First-principles data

According to DFT (PBEsol), Be₄Zn₆Se₃STe₆ [Pm, #6] (remark: doubtful: it includes the strain energy of another functional's geometry) has a mixing enthalpy with respect to Cm Be₂Zn₃Se₂Te₃ and Cm Be₂Zn₃S₂Te₃ of 4.842 meV/atom.